* orthorhombic Al<sub>5</sub>NP<sub>3</sub>As(100) slab (Imm2), slab thickness = 3.8 Å: HSE06 calculated smallest direct gap 1.982 eV